Computed values

crystal  symmetry  method  remark  energy of mixing ΔE$_{mix}$ (reference states: CoSbS and CoAsS, both in space group P213) [meV per atom]
Co4Sb3AsS4  R3  DFT-PBE  doubtful: it includes the strain energy of another functional's geometry  16.86